According to r²SCAN+rVV10, the reaction [C5H9O2]* + HfCp(NMe2)3 → NMe2* + [C5H9O2]Hf(C5H5)(NMe2)2* (HfCp(NMe2)3 = (cyclopentadienyl)tris(dimethylamido)hafnium) at a full inhibitor layer of pivalic acid (bound by tBuCOOH + OH* → C5H9O2* + H2O; 3.3 per nm²), less one molecule per cell, on amorphous HfO2 with 6.7 OH per nm² (1.19 nm² cell) (remark: not checked against measurements; an unconfirmed saddle; one patch of a glass that a learned potential made) has an apparent barrier (transition state vs. separated reactants) of 0.88 eV and a ΔE‡ (from the adsorbed state) of 1.96 eV.
At the HSE06-D3(BJ)//r²SCAN+rVV10 level, the reaction N-H* + MoO2Cl2 → N-MoO2Cl* + HCl at a full inhibitor layer of methanesulfonic acid (bound by MeSO3H + NH2* → CH3SO3* + NH3; 3.4 per nm²), less one molecule per cell, on non-crystalline Si3N4 with 4.3 surface NH2 and 4.3 surface NH per square nanometer (1.16 nm² cell) (remark: not checked against measurements; its edge-sharing tetrahedra may be unusually reactive; one patch of a glass that a learned potential made; the slab has a lower form) shows an apparent barrier (transition state vs. separated reactants) of 0.36 eV, a ΔE‡ (from the adsorbed state) of 1.57 eV, a reaction energy from the separated reactants to the adsorbed products of -0.37 eV and a ΔEr for non-interacting reactants going to non-interacting products of 0.00 eV.